First-principles data

tetragonal Al2 As1 P1 in P-4m2, S atom occupying a P lattice site, 25% S doping by DFT (PBE) => computed largest gap near EF 1.136 eV, computed energy separation between the highest filled and lowest empty states 0.000 eV
α-PbO2-type SnO2 in Pbcn, (001) surface, 7.9 Å film by r2SCAN meta-GGA => E_vac − E_CBM 6.39 eV; vs observed: SnO2 (P42/mnm): electron affinity = 4.3 eV
trigonal Hg1 Se2 Zn1 in P3m1 by DFT (PBE) (remark: doubtful: it includes the strain energy of another functional's geometry) => ΔEf -0.41 eV atom⁻¹
trigonal Cd1 Se1 Te2 Zn2 in P3m1 by DFT (PBEsol) => single-crystal elastic constant C33 94.47 GPa, single-crystal elastic constant C44 17.53 GPa, Poisson's ratio νH in the Hill approximation 0.322, polycrystalline P-wave velocity 3.655 km s⁻¹, aggregate shear-wave velocity VS 1.875 km s⁻¹, Debye temperature (elastic) 206.3 K
rhombohedral Al3 Cu1 in R-3m by PET-OMat-S (machine-learned potential) => average volume per atom 15.1 Å^3/atom
lonsdaleite (C) in P6_3/mmc, (0001) surface plane, 10.4 Å thick hydrogen-passivated film by DFT-LDA (remark: doubtful: it includes the strain energy of another functional's geometry) => E_surf with the bulk solid and H2 molecules as reference states -1.125 J/m²
monoclinic Hf2 I3 P3 in Pm, 2D form, 1L nanosheet by PET-MAD-S 1.6 (machine-learned potential) (remark: doubtful: it includes the strain energy of another functional's geometry) => ΔEf -0.53 eV atom⁻¹
(010) orthorhombic O4 Ti1 V1 surface in Cmmm, d_slab = 9.8 Å by BLYP => net magnetization 0.17 μB per atom
tetragonal In2 P1 Sb1 in P-4m2 by PBE+D3(BJ) => average volume per atom 30.3 Å^3/atom
(010) M'-YTaO4 surface in P2/c, d_slab = 16.6 Å by DFT (PBEsol) => valence band maximum below the vacuum level 7.58 eV
WMoC2S2 in Cm, (010) surface, 3.7 Å film by DFT-LDA => density of states within about 0.2 eV of the Fermi energy 0.545 states/eV per atom
(100) orthorhombic Ge1 Hg1 Se2 surface in Pmn2_1, d_slab = 7.8 Å by HSE06 hybrid DFT (remark: doubtful) => computed energy gap 1.01 eV